Computed values

UPuFeRu intermetallic (space group F-43m); DFT-r2SCAN; net magnetic moment 0.7 μB/atom
La4Ag2Au5 intermetallic (space group P2/m); DFT-r2SCAN; absorption of a small sphere in water (400 to 700 nm) 31 μm²/μm³; absorption of a small sphere in water (700 to 1350 nm) 5.3 μm²/μm³
SrCa3Ga4 intermetallic (space group P4/mmm); DFT-r2SCAN; shear modulus 26.1 GPa; Young's modulus 64.2 GPa; Poisson ratio 0.23; density 3.96 g/cm³; hydrostatic bulk modulus 39.6 GPa; universal anisotropy index 1.2
Mg3Au4Zn7 intermetallic (space group C2/m); DFT-r2SCAN; colour CIELAB (L*) 87; colour CIELAB (a*) 1; colour CIELAB (b*) 1; colour CIELAB (C*) 1